Simulation summary

## barium magnesium gold silicide Ba$_2$MgAu$_4$Si$_3$ (space group P$\bar{4}$m2)
r2SCAN results
average interband dielectric loss factor ε″ over the 800–2500 nm band: 23

## Yb-Ag-Bi compound YbAgBi (space group P6$_3$mc)
r2SCAN+rVV10 results
average interband dielectric loss factor ε″ over the 800–2500 nm band: 14

## Ti5Ru4Ir (space group P4/mmm)
r2SCAN results
average interband dielectric loss factor ε″ over the 800–2500 nm band: 24

## Ba-La-Pd compound BaLaPd$_2$ (space group P2$_1$/m)
r2SCAN results
average interband dielectric loss factor ε″ over the 800–2500 nm band: 18

## strontium magnesium gallium germanide SrMgGaGe$_2$ (space group I$\bar{4}$m2)
r2SCAN results
average interband dielectric loss factor ε″ over the 800–2500 nm band: 16

## Hf3Zn3Al (space group Imm2)
r2SCAN results
average interband dielectric loss factor ε″ over the 800–2500 nm band: 29

## C1 O1 S2 Sc4 (space group P2/m)
r2SCAN results
average interband dielectric loss factor ε″ over the 800–2500 nm band: 11

## B1 C2 La2 (space group C2/m)
r2SCAN results
average interband dielectric loss factor ε″ over the 800–2500 nm band: 7.4

## Ti-Nb-Mn compound Ti$_3$NbMn$_2$ (space group P4/mmm)
r2SCAN results
average interband dielectric loss factor ε″ over the 800–2500 nm band: 40

## yttrium tantalum cobalt boride YTaCo$_4$B$_4$ (space group P4/mmm)
r2SCAN results
average interband dielectric loss factor ε″ over the 800–2500 nm band: 29

## Pt4Ge3Si (space group Pm)
r2SCAN results
average interband dielectric loss factor ε″ over the 800–2500 nm band: 24

## YAuZnIn (space group F-43m)
r2SCAN results
average interband dielectric loss factor ε″ over the 800–2500 nm band: 26